First-principles data

optPBE-vdW gives a N4TaZr4(001) slab (space group I4/m) (thickness t = 4.6 Å) a density of states within about 0.2 eV of the Fermi level of 0.513 states/eV per atom. HSE06 hybrid DFT predicts that a (001) film of ZrPdIn2 (about 10 Å thick (on the ordered crystal's own axes), with Al for the outermost In) has a density of states within about 0.2 eV of the Fermi level of 0.399 states/eV per atom.